{"formula": "bare rutile TiO2(110)", "case": "Hf atom (in C6H18HfN3; bonded to 3 N, and to 3 O of the surface) of reacted Hf(NMe2)4 (split into C6H18HfN3 (on O and Ti) and C2H6N (on Ti)), coverage 0.87 per nm²", "xc": "r²SCAN+rVV10", "remark": "other products may be lower", "shortest Hf-N bond distance [Å]": 2.03, "longest Hf–N bond [Å]": 2.26, "minimum adsorbate–substrate bond length d(Hf–O) [Å]": 2.07, "d_max(Hf–O_surf) [Å]": 2.29, "z coordinate relative to the highest non-hydrogen atom of the slab without adsorbate [Å]": 1.0}